Within HISS, Y<sub>4</sub>CoAg(100) [C2/c, monoclinic] (12.2 Å film) (remark: doubtful: it includes the strain energy of another functional's geometry) is found to have a surface energy of 1.05 J/m2. ordered Cd<sub>0.75</sub>Hg<sub>0.25</sub>Se(110) [Pmc2<sub>1</sub>, orthorhombic] (11.3 Å film) was studied in r2SCAN meta-GGA, where its surface energy equals 0.27 J/m2. Within HSE06 hybrid DFT, the (11-20) surface of InAl3P2Sb2 [R3m] (6.3 Å film) is found to have a surface energy of 0.67 J/m2. The (100) surface of Ru3Ir [Pmmn] (8.5 Å film) was studied in r2SCAN meta-GGA, where its surface energy equals 2.80 J/m2. Y<sub>3</sub>Sc<sub>7</sub>(110) [C2/m, monoclinic] (9.0 Å film) was studied in HSE06 hybrid DFT (remark: doubtful: it includes the strain energy of another functional's geometry), where its surface energy equals 1.15 J/m2. Within r2SCAN meta-GGA, UCuGe(11-20) [P-6m2, hexagonal] (4.1 Å film) (remark: doubtful) is found to have a surface energy of 1.45 J/m2. Within PBEsol+D3(BJ), the (11-20) surface of CaMg5As4 [P-3m1] (4.3 Å film) (remark: doubtful: it includes the strain energy of another functional's geometry) is found to have a surface energy of 1.10 J/m2. Within r2SCAN meta-GGA, bcc tantalum metal(311) (6.4 Å film) is found to have a surface energy of 2.93 J/m2. Experimentally, Ta (bcc, Im-3m) has a mean surface energy of 2.8 J/m². Within PET-MAD-S 1.6 (machine-learned potential), LaIrGe(001) [P2<sub>1</sub>3, cubic] (6.5 Å film) is found to have a surface energy of 1.24 J/m2. Within SG4, Li<sub>2</sub>YO<sub>6</sub>I(11-20) [R-3, rhombohedral] (5.1 Å film) (remark: doubtful: it includes the strain energy of another functional's geometry) is found to have a surface energy of 1.20 J/m2. CuGa<sub>2</sub>Te<sub>4</sub>(101) [I-42m, tetragonal] (10.3 Å film) was studied in HSE06 hybrid DFT (remark: doubtful: it includes the strain energy of another functional's geometry), where its surface energy equals 0.40 J/m2. Within MACE-MPA-0 (machine-learned potential), Ba<sub>6</sub>CaMg(100) [I4/mmm, tetragonal] (15.9 Å film) is found to have a surface energy of 0.26 J/m2. Within r2SCAN meta-GGA, CrRu<sub>3</sub>(0001) [P6<sub>3</sub>/mmc, hexagonal] (8.4 Å film) is found to have a surface energy of 2.56 J/m2. CdSn<sub>4</sub>Se<sub>5</sub>(001) [I4/mmm, tetragonal] (14.7 Å film) was studied in r2SCAN meta-GGA, where its surface energy equals 0.27 J/m2. Within r2SCAN meta-GGA, Ga<sub>2</sub>GeSe(110) [I-42d, tetragonal] (4.0 Å film) is found to have a surface energy of 0.51 J/m2. Within r2SCAN meta-GGA, the (010) surface of Pb3S2Te [C2/c] (19.5 Å film) is found to have a surface energy of 0.32 J/m2.